DFT results

W3MoS5Se3 [P3m1], +0.8% uniaxial strain along [11-20] by rVV10 (remark: without LO-TO splitting) -> highest-frequency Γ mode without LO–TO splitting 434 cm⁻¹
Cl₂Cs [C2/m] by r²SCAN (remark: without LO-TO splitting) -> highest-frequency Γ mode without LO–TO splitting 339 cm⁻¹